Simulation summary

At the r2SCAN+U+rVV10 level, AlWO2Cl4 (Cmcm) shows a mean atomic volume of 25.4 Å³/atom.
According to r2SCAN+U+rVV10, AgFeO(SeO3) (P1) has a mean atomic volume of 12.8 Å³/atom.